DFT results

PBEsol on HSE06 geometries run on HfZrO4 (hafnium zirconate) [Pc], nearest-neighbor N_O–W_Hf pair, polar orthorhombic phase, Hf and Zr in alternate (001) planes, charge -1, spin 1, on the O site with 2 Hf and 2 Zr at a mean 2.19 Å, about C1 symmetry, nucleus: W with 1 N at 2.05 Å and 6 O at 2.06 to 2.30 Å, part of the defect and with the most spin (remark: transition-metal guests' couplings missed their lab check; the orbital term is left out, and may be large; the isotropic part lacks core polarization) finished: dipolar hyperfine constant T(¹⁸³W) (A∥ = A_iso + 2T) = 8.18 MHz
PBEsol on HSE06 geometries run on monoclinic hafnium dioxide, nearest-neighbor W_Hf–Zr_Hf pair, charge +1, spin 1/2, about C1 symmetry, nucleus: W with 7 O at 1.91 to 2.21 Å, part of the defect and with the most spin (remark: transition-metal guests' couplings missed their lab check; the orbital term is left out, and may be large; the isotropic part lacks core polarization) finished: dipolar hyperfine constant T(¹⁸³W) (A∥ = A_iso + 2T) = 35.6 MHz